Calculated properties

ωB97M-V//r2SCAN+rVV10 with a CCSD(T) cluster correction gives the reaction H(g) + SiH2Cl* → SiH2* + HCl(g) (abstraction by a radical) at a surface C atom on otherwise H-terminated diamond(001)-(2×1) surface (C-H at a neighbouring site, 1.01 nm² periodic surface cell) (remark: r2SCAN+rVV10 missed its lab check on barriers) an activation barrier relative to the adsorbed state of 0.83 eV, a transition-state energy relative to the separated reactants of 0.85 eV, a reverse barrier from the adsorbed products of 0.69 eV and an energetic span of the reaction path, desorption included (largest rise from any state to a later one) of 0.85 eV.
RPBE//r2SCAN+rVV10 predicts that the reaction N-H* + In(NMe2)3 → N-In(NMe2)2* + HNMe2 (first ligand exchange) on β-Si₃N₄(0001) slab with 6.0 NH₂ and 6.0 NH surface sites per nm² (A_cell = 1.50 nm²) (remark: r2SCAN+rVV10 missed its lab check on barriers) has an energy barrier relative to the adsorbed reactants of 0.50 eV, a transition-state energy relative to the separated reactants of 0.68 eV, a reverse barrier from the adsorbed products of 0.85 eV and an overall barrier for reaction and desorption, taken as the largest uphill energy difference from any earlier to any later state of 0.68 eV.
DFT (PBEsol) gives a single W adatom on Ta(110) with Ag in a quarter of its top layer (remark: the same calculation in r2SCAN+rVV10 missed its lab check on metal adatoms; the added element's arrangement is assumed) an adsorption energy relative to the free atom (negative = bound) of -6.566 eV.
ωB97M-V/SMD//B3LYP-D4 predicts that the aqueous-phase hydrolysis of the Mo-O linkage by water in the MoO₂(OH)-OMoO₂OH cluster representing MoO₃ (hydrolytic cleavage in neat water with 3 additional explicit waters) (remark: this method missed its lab check; the change with temperature is unreliable; the metal has fewer neighbors than in many solids, so may react far more easily than its film; the metal may hold too few waters; ωB97M-V's barriers on metals are below measured ones; forms with a further bridge, which can be much lower, were left out) has a Gibbs free energy barrier at 80 °C (largest rise from the reactants or any preceding minimum) of 36.4 kJ mol⁻¹, a log10 of the per-bond transition state theory rate in s⁻¹ at 80 °C in pure H2O of 7.5, a Gibbs free energy barrier at 160 °C (largest rise from the reactants or any preceding minimum) of 51.8 kJ mol⁻¹ and a log10 of the per-bond transition state theory rate in s⁻¹ at 160 °C in pure H2O of 6.7.
ωB97M-V/SMD//B3LYP-D4 gives the aqueous cleavage of the Si-Si bond of SiH₂-Si on an edge of a ten-atom silicon cage capped with H, as on a (100) face (a cluster model of silicon), by F⁻ with NH₄⁺ (associative route in 1 M pre-associated etchant with 3 extra explicit solvent waters) (remark: this method missed its lab check; the change with temperature is unreliable) a Gibbs free energy barrier at 80 °C (largest rise from the reactants or any preceding minimum) of 106.9 kJ mol⁻¹ and a per-bond log10 TST rate (rate in s⁻¹) for 1 M preassociated etchant at T = 80 °C of -2.9.
PBE0-D3(BJ)/SMD//B3LYP-D4 predicts that the aqueous cleavage of the Ge-O bond of Ge(GeH3)3-OGeH3 (a cluster model of germanium's native oxide) by H2O2 (keeping its O-O bond) (microsolvated by 3 additional H2O, c(etchant) = 1 mol/L, direct path without an adduct) (remark: this method missed its lab check; no saddle was found, so a constrained structure stands in for it) has a Gibbs energy of the transition state relative to the separated reactants (Ge-O forms and Ge-O breaks, 25 °C) of 109.0 kJ/mol.
HSE06 on r2SCAN geometries gives GaAs (F-43m) with Hg on 6.25% of the Ga sites (1.4×10²¹ cm⁻³) (periodic array of neutral dopants, at the undoped r2SCAN lattice, no spin-orbit coupling) (remark: not checked against measurements) a hole Fermi energy (Ev − EF) with the acceptors replaced by host atoms and their holes compensated by jellium of 0.358 eV.
rev-vdW-DF2//r2SCAN+rVV10 gives the etch reaction PdCl2(s) + 2 C2H6(g) → Pd(C2H5)2(g) + 2 HCl(g) of PdCl₂ (bulk) (space group Pnnm) (remark: only r2SCAN+rVV10 has a lab check's verdict) a net reaction energy per atom removed of 3.88 eV.
r2SCAN on HSE06 geometries gives a nearest-neighbor P_Si–Hᵢ pair in 3C-SiC (3C polytype, charge +1, spin 1/2, about C3v symmetry, nucleus: C with 1 H at 1.09 Å and 3 Si at 1.86 Å, 2.82 Å from the atom with the most spin) (remark: this charge is never the stable one; in a test radical the isotropic part was over 25% off the all-electron value) an isotropic ¹³C hyperfine coupling constant of 41.0 MHz and a ¹³C anisotropic hyperfine parameter b (A∥ = a + 2b) of 6.01 MHz.
HSE06 on r2SCAN geometries gives a Zn atom (bonded to 4 O; 3.49 Å from the defect) at interstitial H (charge +1; as a hydroxyl; nearest metals Ga at 2.4 Å, Zn at 2.5 Å, Ga at 2.8 Å, Zn at 2.9 Å and Ga at 3.1 Å) in a-InGaZnO (In:Ga:Zn = 3:2:1) (remark: such values missed their lab check; a learned potential made the glass) a ⁶⁷Zn NMR quadrupolar coupling parameter C_Q of -19.9 MHz.
r2SCAN-D4//ωB97X-D3(BJ) predicts that Al(CH₃)₂Cl + SiHCl → Al(SiHCl₂)(CH₃)₂ (insertion, gas phase) has a ΔHr(T = 298 K) of -130.0 kJ mol⁻¹.
PBE0-D3(BJ)//ωB97X-D3(BJ) gives the homogeneous gas-phase protolytic reaction between InCl₃ and CH₃SH producing In(CH₃S)Cl₂ and HCl (remark: the same calculation in ωB97M-V missed its lab check on activation energies; the saddle lies below the separated products) a 298 K activation enthalpy for the singlet channel measured from the separated-reactant asymptote of -20.8 kJ mol⁻¹.
r2SCAN+rVV10 predicts that a shorted capacitor of polar (Pca21) Hf0.5Zr0.5O2 (001) on Ti-ended TiN(111) and under Al(111) (8 cation planes thick, ordered alloy, rock-salt TiN and fcc Al strained to fit the film, abrupt single-domain model, polarization counted from cubic fluorite, polarized toward the top interface) (remark: the same calculation in HSE06 missed its lab check; the top electrode is strained by up to 6.9%; an electrode reconstructed) has a Schottky barrier for electrons ΦBn (P away from the contact) of 1.04 eV, an electron Schottky barrier height with polarization pointing toward the interface of 1.74 eV, a hole barrier height for polarization directed away from the interface of 3.58 eV and a Φp (P pointing toward the interface) of 2.88 eV.
r2SCAN meta-GGA predicts that an O atom (bonded to 2 Ga and 2 Zn; to 1 In, 1 Ga and 1 Zn without the defect; 2.92 Å from the defect) at an O vacancy (charge +2; the missing O was bonded to 1 Ga and 2 Zn; nearest metals Zn at 2.0 Å, Ga at 2.4 Å, Zn at 2.7 Å, Zn at 2.8 Å and Ga at 3.3 Å) in a-InGaZnO (In:Ga:Zn = 2:1:3) (remark: such values missed their lab check; a learned potential made the glass; includes a lasting rearrangement of the glass; the sign means little, as η is near 1) has an electric quadrupole coupling constant C_Q of the O-17 nucleus of 2.53 MHz and a η (EFG) of 0.94.
PBEsol + defect scattering theory gives a nearest-neighbor Oᵢ–V_Al pair in Al₃Ir (space group P6₃/mmc, No. 194) (V_Al on the 2b site) (remark: not checked against measurements; the lattice has imaginary phonons in one or more functionals; may not be converged with the cell's size; less reliable, as a host atom has left its site; may depend on the cell's size) a Δρ0,avg/c in the dilute limit of 33.4 μΩ cm per at.%.
r2SCAN on r2SCAN+rVV10 geometries gives a Br atom (bonded to 3 Pd of the surface) of reacted HBr (split into Br (on Pd) and H (on Pd)) on adsorbate-free Pd(111) (adsorbate coverage of 0.95 per nm²) (remark: other products may be lower) a Bader charge on Br in the ground state of -0.25 e, a Bader charge on Br in the core-hole state, including the charge of the hole of 0.08 e and a change in adsorbate Bader electron population from the ground state to the core-hole state (overestimates electron transfer) of 0.67.